Zr3CN2 (I4/mmm)
functional: PBEsol
volume: 12.1 Å³/atom

TiZr₂Sr₃O₉ (#65)
functional: MACE-MPA-0 (machine-learned potential)
volume: 14.0 Å³/atom

Sn3SiGe4 (P3m1)
functional: PBE
volume: 27.8 Å³/atom

GeSi7 (I-42m)
functional: PBE
volume: 20.9 Å³/atom